DFT results

Task: estimate the r²SCAN with a full core hole result for an O atom (neighbours In at 2.07 Å (which has 6 O), In at 2.10 Å (5 O), In at 2.12 Å (5 O); 2.43 Å from the defect) at an O vacancy (charge +2; the missing O was bonded to 2 In, 1 Ga and 1 Zn; nearest metals Zn at 2.2 Å, In at 2.5 Å, In at 2.6 Å, Ga at 3.0 Å and Ga at 3.3 Å) in low-density amorphous InGaZnO4 (5.53 g/cm³) (1 eV broadening, energy scale calibrated to ZnO's measured peak) (remark: not checked against measurements; a learned potential made the glass; includes a lasting rearrangement of the glass).
Answer: peak cross-section of the O K-edge absorption (1st of 2 peaks) 0.79 Mb and peak cross-section of the O K-edge absorption (2nd of 2 peaks) 0.88 Mb